SbAs in R3m, (11-20) surface, 10.1 Å film; CHGNet 0.3.0 (machine-learned potential); surface energy γ 0.12 J m-2
beta-Ge3N4(0001), 7.8 Å thin film; revTPSS (remark: doubtful: it includes the strain energy of another functional's geometry); surface energy γ 1.99 J m-2
face-centered cubic Al(110), 17.0 Å thin film; EAM (force field); surface energy γ 1.01 J m-2; vs experiment: Al (Fm-3m): mean surface energy 0.98 J/m² (solid-vapor surface)
beta1-NiZn(110), 9.4 Å thin film; SevenNet-0 (machine-learned potential); surface energy γ 1.41 J m-2
monoclinic Zn4SSeTe2(010) in Cm, no. 8, 6.3 Å thin film; GGA-PBE; surface energy γ 0.27 J m-2
gamma-TiCu in P4/nmm, (100) surface, 7.7 Å film; EAM (force field); surface energy γ 1.69 J m-2
tetragonal K4OI2(100) in I4/mmm, no. 139, 8.0 Å thin film; PBE+D3(BJ) (remark: doubtful: it includes the strain energy of another functional's geometry); surface energy γ 0.33 J m-2
auricupride (AuCu3), (111) slab, 8.6 Å thin film; GGA-PBE (remark: doubtful: it includes the strain energy of another functional's geometry); surface energy γ 1.07 J m-2
AlB2P3 in P3m1, (11-20) surface, 3.4 Å film; GGA-PBE; surface energy γ 0.62 J m-2
Pt2Mo-type VNi2(100) in Immm, no. 71, 5.0 Å thin film; MEAM (force field); surface energy γ 2.42 J m-2
rhombohedral CdAl intermetallic in R-3m, no. 166, (10-10) slab, 4.3 Å thin film; PET-MAD-S 1.6 (machine-learned potential); surface energy γ 0.69 J m-2
trigonal Al2Cu intermetallic in P-3m1, no. 164, (10-10) slab, 4.9 Å thin film; GGA-PBEsol; surface energy γ 1.19 J m-2
γ-TaNO(001), 6.4 Å thin film; GGA-PBE (remark: doubtful: it includes the strain energy of another functional's geometry); surface energy γ 1.12 J m-2
NiAs-type CrSb in P63/mmc, (10-10) surface, 3.4 Å film; PET-OMat-S (machine-learned potential); surface energy γ 0.86 J m-2
NaLuS2 in R-3m, (11-20) surface, 5.8 Å film; r²SCAN; surface energy γ 1.08 J m-2
rock-salt LuBi(001), 18.4 Å thin film; LDA (remark: doubtful: it includes the strain energy of another functional's geometry); surface energy γ 0.68 J m-2